crystal & symmetry & method & remark & energy of formation [eV per atom] & experiment \\
\hline
CdHg2SeTe2 & Imm2, No. 44 & LDA & doubtful: it includes the strain energy of another functional's geometry & -0.23 & - \\
MgNi6Ga8 & R-3 & r2SCAN-L & doubtful: it includes the strain energy of another functional's geometry & -0.38 & - \\
Ta3Si & I-4 & OFR2 & doubtful: it includes the strain energy of another functional's geometry & -0.41 & Ta3Si (P42/n): formation enthalpy = -154 kJ/mol (298 K) \\
Ni5AsTeSe & Cmcm, No. 63 & r2SCAN+D3(BJ) & - & -0.24 & - \\